Calculated properties

compound; space group; system; theory; remark; result
second transition state in the aqueous cleavage of the Hf-O bond of Hf(OH)3-OAl(OH)2(H2O) (a cluster model of doped or mixed HfO2) by H3PO4; -; "3 further explicit waters, etchant at 1 mol/L, a path on which the metal first binds the new group; at this point: Hf-O breaks"; ωB97M-V/SMD//B3LYP-D4; -; "Wiberg bond index of the Hf–O bond to the leaving group 0.09; charge of the central Hf in Knizia's intrinsic atomic orbital scheme 1.75 e; IAO-derived partial atomic charge on the O being displaced -0.91 e"
unpassivated 4H-SiC(112̄0); -; etch step Br2(g) → Br (on 1 C and 1 Si) + Br (on 1 Si) (Br2 breaking its Br-Br bond), 1.07 nm² cell; r2SCAN+rVV10; not checked against measurements; "forward activation barrier starting from the adsorbed reactant 0.00 eV; transition-state energy relative to the separated reactants -1.41 eV; backward reaction barrier 0.76 eV"
alpha-Al2O3; R-3c; Mo on Al's site, charge +2, spin 1/2, about C1 symmetry, nucleus: Mo with 6 O at 1.81 to 2.02 Å, part of the defect and with the most spin; r2SCAN on HSE06 geometries; not checked against measurements; CQ(⁹⁵Mo) -6.62 MHz
hydroxylated monoclinic HfO₂(1̄11), with 2.3 terminal OH and 2.3 bridging OH per nm²; -; "reaction O-SiH(NMe2)2* + H2O → O-SiH(NMe2)(OH)* + HNMe2 (co-reactant's ligand exchange; following O-H* + SiH(NMe2)3 → O-SiH(NMe2)2* + HNMe2; the grafted Si is bonded to one O of the surface), 1.31 nm² cell"; rev-vdW-DF2//r2SCAN+rVV10; "not checked against measurements; the by-product is still bonded"; energy change on going from infinitely separated reactants to surface-bound products, before any desorb -0.74 eV
ordered Mg₀.₅Zn₀.₅Se; P4̄m2, tetragonal; Bᵢ, an ordered alloy; r2SCAN+rVV10; "the spin is unsure; a lower state may be missing"; "number of unpaired electrons per defect of charge +3 0.0; number of unpaired electrons per defect of charge +1 0.0; number of unpaired electrons per defect of charge 0 1; number of unpaired electrons per defect of charge -1 0.0; m_loc(B), q = 0, PAW-sphere projection 0.20 μB"
[Y(HSO₄)(H₂O)₈]2+ in water; -; "tricapped trigonal prismatic, singlet, ligand bound by 1 sulfuryl O, protonated at sulfuryl O; ligand, in any protonation state: sulfate"; ωB97M-V/SMD//B3LYP-D4 with 12 explicit outer waters; -; combined IAO charge of all outer-sphere H2O molecules 0.66 e
hydrolytic cleavage of the aluminum–nitrogen bond of the AlN model compound AlCl₂(H₂O)-NH₂ by H₃O⁺ in aqueous acid; -; 3 further explicit waters, etchant at 1 mol/L, hydrolysis; r2SCAN-D4/SMD//B3LYP-D4; "this method missed its lab check; the metal has fewer neighbors than in many solids, so may react far more easily than its film; the metal may hold too few waters; ωB97M-V's barriers on metals are below measured ones"; "maximum Gibbs energy rise from the reactants or any minimum to a later transition state at 25 °C 57.6 kJ mol⁻¹; log10(k_Eyring/s⁻¹) per bond at 25 °C with 1 mol/L etchant 2.7"
Pd in place of one Co atom in the top plane of the ferromagnetic Co(0001) surface; -; -; RPBE on rescaled rev-vdW-DF2 geometries; the same calculation in rev-vdW-DF2 missed its lab check on pure metals; "ΔE for host + Pd(s) → host with Pd replacing one Co + Co(s, ferromagnetic) -0.30 eV; energy change on moving the impurity to this site from an equivalent site 4.0 Å below the surface -0.63 eV"
W; Im3̄m, cubic; Mn substituting for W at a ⟨100⟩ edge dislocation, Burgers vector ⟨100⟩, line along ⟨011⟩, glide plane (011), one defect per 8.9 Å of line; PBEsol; the same calculation in r2SCAN missed its lab check; binding energy to the dislocation (positive = attractive) 2.02 eV
the product complex of the gas-phase ligand exchange Ru(CH2CHCH2)2(cod) + Si2H6 → RuH(CH2CHCH2)(cod) + CH2CHCH2SiH2SiH3; -; "singlet; cod: 1,5-cyclooctadiene"; PBE0-D3(BJ)//ωB97X-D3(BJ); not checked against measurements; ΔH_298 with respect to the isolated reactants -40.0 kJ mol⁻¹
Si(100)-(2×1), with one Cl on each dimer atom; -; one impact of a neutral 50 eV Kr atom, incident along the normal, on a line that passes 1.91 Å from Si 1.2 Å below the top and 0.14 Å from Si 2.5 Å below the top, slab at 0 K, depths below the host's highest atom, negative above it; r2SCAN molecular dynamics; one trajectory, not a mean; projectile's kinetic energy 796.2 fs into the simulation 2.08 eV
m-HfO₂(001) between two Ti₃AlC(001) contacts; -; "O atom (bonded to 3 Hf at 2.00 to 2.14 Å; 2.7 Å from the defect's centre; 4.3 Å into the monoclinic HfO2(001) from the electrode's outer plane) at Mg on Hf's site (2.9 Å into the monoclinic HfO2(001) from the electrode's outer plane) in a stack"; LAK ΔSCF on r2SCAN geometries; "atoms' shifts narrowly missed their lab check; one small model of the interface; the stack's own moments are left out; the oxide's binding energies are probably too high"; O 1s BE (vs. EF, calibrated to one measured line) 531.30 eV
polar orthorhombic (Pca2_1) Hf₀.₅Zr₀.₅O₂, Sr on 3.12% of cation sites, compensating O vacancies on 1.56% of O sites, uncompensated O vacancies on 3.12% of O sites; -; stress-free, one quasi-random Zr16Hf15SrO61 cell; LDA; not checked against measurements; "orientationally averaged static dielectric constant, clamped cell 24.1; mean electronic dielectric constant 5.85; εa at fixed strain (static, long axis) 21.5; static relative permittivity εr along the b axis at constant strain 25.7; static k value along the polar c axis at fixed strain 25.2"
heavily silicon-doped AlAs (F-43m, 1.4×10²¹ dopant atoms/cm³ on 6.25% of the aluminum sites); -; periodic array of neutral dopants, at the undoped r2SCAN lattice, no spin-orbit coupling; r2SCAN; not checked against measurements; "host-core-aligned shift of the valence band maximum (VBM) with doping -0.058 eV; Bloch character retained by the valence band edge 99 %; Si character of the VBM 0.7 %; host-core-aligned shift of the conduction band minimum (CBM) with doping -0.092 eV; CBM spectral weight 98 %; Si character at the bottom of the conduction band 7.3 %"
B diffusion along the Σ5 (001) twist grain boundary in fcc Rh; -; -; PBEsol; "the same calculation in r2SCAN missed its lab check; may depend on the cell's width"; E_segr vs the solute in its ground-state site in bulk Rh (<0 = bound) -1.10 eV
adsorbed CH₃OH on Ir(111) with preadsorbed PF₃ at 2.9 per nm²; -; 1.03 nm² cell; optB88-vdW//rev-vdW-DF2; the same calculation in rev-vdW-DF2 missed its lab check on clean surfaces; "Ead (negative = bound) -0.82 eV; shift in adsorption energy vs. the clean surface (positive if weaker) -0.10 eV"
amorphous In-Ga-Zn-O (In:Ga:Zn = 3:1:2); -; "O atom (bonded to 3 In and 1 Zn; 3.51 Å from the defect) at an O vacancy (charge 0; the missing O was bonded to 2 In, 1 Ga and 1 Zn; nearest metals In at 1.7 Å, Ga at 1.8 Å, In at 2.7 Å, Zn at 2.7 Å and Ga at 3.6 Å)"; r2SCAN; "not checked against measurements; a learned potential made the glass; with the core hole its sign may differ"; "initial-state ΔBE(O 1s) vs. the O mean in the defect-free film -0.31 eV; O 1s binding energy shift in the initial-state approximation, relative to the same atom without the defect -0.02 eV"
isolated Rh adatom at a close-packed step edge of Nb(110); -; -; transition-state theory on PBEsol; the same calculation in r2SCAN+rVV10 missed its lab check on barriers; "terrace diffusion hop rate per path at 25 °C 18000 s⁻¹; terrace diffusion hop rate per path at 100 °C 710000 s⁻¹; terrace diffusion hop rate per path at 250 °C 4.7e+07 s⁻¹; terrace diffusion hop rate per path at 400 °C 4.7e+08 s⁻¹"
Ge; -; V(Ge)-In(Ge) associate, net spin 1 μB at charge 0 and 0 μB at charge -1; HSE06; "it has rearranged away from the named sites; a lower electronic state was found; the spin is unsure; depends on the cell's size"; "mass-weighted atomic displacement between the relaxed 0 and -1 charge states 0.82 amu^½ Å; largest shift in atomic position between the relaxed 0 and -1 charge states 0.03 angstrom"
wurtzite GaN; P63mc; As on N's site next to Fe on Ga's site, charge -1, spin 2, about C1 symmetry, nucleus: Ga with 4 N at 1.94 to 1.95 Å, 4.64 Å from the atom with the most spin; PBEsol on HSE06 geometries; the isotropic part lacks core polarization; "⁶⁹Ga isotropic hyperfine coupling 26.9 MHz; b(⁶⁹Ga) (axial hf term, A∥ = a + 2b) 1.18 MHz"
uncovered (111) face of CoSi₂ with a terminal silicon–cobalt–silicon trilayer; -; Ru atom (bonded to 4 O, and to Co of the surface) of intact adsorbed RuO4, coverage 0.91 per nm²; RPBE ΔSCF on r2SCAN+rVV10 geometries; "not checked against measurements; partly dissociated, with a bond stretched by over 18%; may be in another magnetic state; at best metastable, as a reacted form is lower; a bond of the surface opens; less sure for a transition metal in a compound"; Ru 3d5/2 BE shift from Ru with 4 bonded O neighbors in RuO₄ vapor (WF of the adsorbate-free surface added) -9.81 eV
fluorine-covered rutile GeO₂(110) carrying 5.6 terminally bound and 5.6 bridge-bonded F per nm², onto which 7.5 HF per nm² have been adsorbed; -; 1.07 nm² cell; r2SCAN+rVV10; "a rebuilt layer, which a real surface needn't reach; sensitive to the slab's thickness"; "average Bader charge, before surface modification, on surface Ge atoms that receive 1 added F 2.64 e; q_Ge from Bader analysis, averaged over surface Ge with 1 bonded added F, after modification 2.66 e; initial mean bond distance to back-bonded O neighbors, intact bonds, for surface Ge that takes up 1 added F 1.922 angstrom; mean bond distance from surface Ge carrying 1 added F to its back-bonded O neighbours, intact bonds, after modification 1.853 angstrom"
gaseous RuBr2(CO); -; name: dibromo(carbonyl)ruthenium; G0W0@ωB97X-D3(BJ)//ωB97X-D3(BJ); not checked against measurements; "binding energy of occupied level 13, counted from the highest, with levels of like energy grouped 13.5 eV; binding energy of occupied level 14, counted from the highest, with levels of like energy grouped 16.9 eV; binding energy of occupied level 15, counted from the highest, with levels of like energy grouped 16.9 eV; binding energy of occupied level 16, counted from the highest, with levels of like energy grouped 19.9 eV; binding energy of occupied level 17, counted from the highest, with levels of like energy grouped 23.7 eV; binding energy of occupied level 18, counted from the highest, with levels of like energy grouped 35.7 eV"
a-In-Ga-O (cation ratio In:Ga = 1:1); -; "O atom (bonded to 2 In and 1 Ga; 2.71 Å from the defect) at an O vacancy with one H 3.4 Å away (charge -1; as H on metal; the missing O was bonded to 3 In and 1 Ga; the metals nearest to the vacant site are In at 1.5 Å, In at 2.0 Å, Ga at 2.2 Å, In at 3.3 Å and Ga at 3.6 Å)"; HSE06 on r2SCAN geometries; "such values missed their lab check; a learned potential made the glass; metals trap two of the electrons, and in HSE06 such forms are almost never as stable as charge +1"; C_Q(¹⁷O) 4.14 MHz
parallel bilayer of WSi2N4 in AbBcBbA AbBcBbA stacking; -; at -4% biaxial strain, sites lettered from the bottom, anions in capitals; r2SCAN+rVV10; not checked against measurements; "E_rel vs. AbBcBbA BcCaCcB stacking 51.30 meV per unit cell; interlayer distance between facing atomic planes 3.407 angstrom"
a-In-Ga-O (cation ratio In:Ga = 3:1); -; "In atom (bonded to 5 O and 1 H; to 5 O without the defect; 2.09 Å from the defect) at an O vacancy with one H 2.6 Å away (charge -1; as H on metal; the missing O was bonded to 3 In; the metals nearest to the vacant site are In at 1.6 Å, In at 2.2 Å, In at 2.5 Å, In at 2.8 Å and Ga at 3.0 Å)"; HSE06 on r2SCAN geometries; "such values missed their lab check, which had only other elements; a learned potential made the glass; it may ionize in a larger cell; metals trap two of the electrons, and in HSE06 such forms are almost never as stable as charge +1"; quadrupole coupling constant C_Q of ¹¹⁵In 213 MHz
RuAl; Pm3̄m, cubic; random substitution of aluminum by ruthenium, 11.8 per 100 lattice sites, or 24% of the Al sites, begun with parallel moments, atoms at rest, averaged over directions, two spin channels in parallel; PBEsol + Kubo-Greenwood; "spin mixing could raise it; some moments ended antiparallel, which may not be the lowest order"; "ρ_res 133 μΩ-cm; ρ_res/c (c = defect concentration) 11 μΩ cm per % of sites"
CH2CNH adsorbed on Ni/Si-terminated NiSi(010) (axes b < a < c); -; -; RPBE//rev-vdW-DF2; the same calculation in rev-vdW-DF2 missed its lab check; "Ead (negative = bound) -1.92 eV; ΔE_form with CH₄, NH₃ and H₂ gases as the energy reference 2.51 eV"
a-In-Ga-O (cation ratio In:Ga = 2:1); -; "O atom (bonded to 2 In and 1 Ga; 2.85 Å from the defect) at an O vacancy (charge +2; the missing O was bonded to 2 In and 1 Ga; nearest metals Ga at 2.0 Å, In at 2.3 Å, In at 2.5 Å, Ga at 2.7 Å and In at 3.0 Å)"; r2SCAN; "not checked against measurements; a learned potential made the glass; without the cell's charged background, about 0.2 eV higher per unit of positive charge; with the core hole its sign may differ"; "initial-state ΔBE(O 1s) vs. the O mean in the defect-free film -0.08 eV; O 1s binding energy shift in the initial-state approximation, relative to the same atom without the defect 0.14 eV"
HfO₂ film on the GaN(0001) substrate; -; "Ga atom (bonded to 4 N at 1.93 to 2.01 Å; 2.0 Å from the defect's centre; 1.5 Å into the GaN from the interface at the N face (000-1) of GaN) at an N dangling bond (backed by three Ga) (charge +1; 0.9 Å into the GaN from the interface at the N face (000-1) of GaN) in a stack"; r2SCAN ΔSCF on HSE06 geometries; "atoms' shifts narrowly missed their lab check; one small model of the interface; the defect has rebonded away from its first site"; Ga 2p CLS vs. the mean BE in the defect-free GaN interior 0.06 eV
[Hf(C₂O₄)₂(OH)(H₂O)₂]- (solvent: water); -; "pentagonal bipyramidal, singlet, ligand bound by 4 carboxyl O; ligand, in any protonation state: oxalate"; B3LYP-D4/C-PCM with no outer waters; -; highest vibrational wavenumber in the harmonic approximation 3861 cm-1
gaseous Sb(NMe2); -; name: (dimethylamido)antimony; binary-encounter-Bethe (BEB) theory on G0W0 levels//ωB97X-D3(BJ); "not checked against measurements; a ground state's spin is unsure"; electron energy E_max at peak ionization cross section 63 eV